DFT results

ordered Al0.5Ga1.5S3 (space group Cm); SevenNet-0 (machine-learned potential); G_H: 14.63 GPa; VRH Young's modulus: 37.08 GPa; highest phonon frequency at q = 0 for the cell used in the calculation: 445.8 cm^-1; mixing enthalpy with respect to I41md Ga2S3 and I41md Al2S3: 1.233 meV atom⁻¹; Voigt-Reuss-Hill Poisson ratio ν_VRH: 0.267; longitudinal sound velocity v_l (polycrystalline): 4.053 km s⁻¹
Ag2CoSn3Se8 (space group R-3m), neutral Se-on-Ag antisite, 28-atom cell; LDA; DOS within ~0.4 eV of E_F: 0.270 states/eV per atom; total spin moment per cell: 0.000 μB; largest atomic spin magnetic moment: 0.000 μB
MgBeSn2As4 (space group I-4); MACE-MPA-0 (machine-learned potential); bulk modulus: 59 GPa
ordered Hf0.5Zr1.25Ti0.25CN (space group C2/m); r2SCAN; atomic volume: 12 Å^3/atom
SnGe5Si8 (space group Cm), neutral silicon vacancy (VSi) (site 7 of 8), pure-element reservoirs, 28-atom supercell; HSE06 (remark: doubtful: it includes the strain energy of another functional's geometry); formation enthalpy: 3.3 eV
Ba2MgBi2 (space group Cmc21), (110) slab, t_film = 14.4 Å; HSEsol; calculated energy band gap: 1.0 eV
Ta4SnC2As (space group P-6m2), (11-20) surface, 6.5 Å film; PBEsol; surface energy: 2.4 J/m2
ZrSnSe4 (space group P2/m); r2SCAN+D3(BJ); atomic volume: 26 Å^3/atom
ordered LaAs0.5Sb0.5 (space group P63/mmc), (11-20) slab, t_film = 6.6 Å; HISS; calculated energy band gap: 0.5 eV
LaRu2B2 (space group Fddd), (010) slab, t_film = 4.5 Å; HSE06; calculated energy band gap: 0.0 eV
Hf2N2Se (space group Immm); HSE06; calculated E_g (direct): 2.929 eV
TlCdZrF7 (space group Cmcm), In substituting for Cd, 1 in 4; LDA; total spin moment per cell: 0.935 μB; largest atomic spin magnetic moment: 0.762 μB
TiNbMo4 (space group Cmmm), (010) surface, 14.3 Å film; HSE06; workfunction: 3.9 eV
ordered Cs2Cd0.5Zn0.5Pb (space group C2/m), gold-for-cadmium substitution (AuCd), 1 out of 4; HSE06; total spin moment per cell: 1 μB; largest atomic spin magnetic moment: 0.110 μB
CrN (space group P63/mmc), (11-20) slab, t_film = 4.0 Å; PBEsol; mean nearest-neighbour distance: 1.885 Å; film thickness measured between the outermost atomic centers: 2.605 Å; minimum atomic pair distance r_min: 1.853 Å
Sr4Al6O12S (space group I-43m), tin-for-aluminum substitution (SnAl), 1 out of 12; r2SCAN+D3(BJ); substitutional energy: 6.4 eV